formula, symmetry, system, theory, remark, formation energy with Fermi level in mid gap [eV]
tetragonal CaAg2O4, "I41/a, #88", "interstitial O, in equilibrium with the host's decomposition products", r2SCAN with HSE06 band edges, -, 1.98
CdAs2, I4122, "P on As's site, in the growth that favours it most", r2SCAN+rVV10 with HSE06 band edges, -, 0.10
cubic Hf3GeO8, "P-43m, #215", "interstitial O, Δμ at the growth limit of lowest defect ΔH_f", r2SCAN with HSE06 band edges, further charges may be stable, 2.66
kyanite-type Al2GeO5, P-1, "Ge on Al's site, site 2i at 0.04 0.32 0.3, in the growth that favours it most", r2SCAN with HSE06 band edges, -, 0.16